Simulation summary

Formula, Symmetry, Theory, Colour CIELAB (L*), Colour CIELAB (a*), Colour CIELAB (b*), Colour CIELAB (C*)
Fe6NiPt, "Cmmm, #65", r2SCAN, 79, 2, 3, 3
Ti2MnCoRh2Ga2, "P-4m2, #115", r2SCAN, 76, -1, -1, 2
LaMgPdSi2, "I-4m2, #119", r2SCAN, 73, -1, 0.00, 1
Hf4AlC2Sb, P-6m2, r2SCAN, 77, 0.00, 9, 9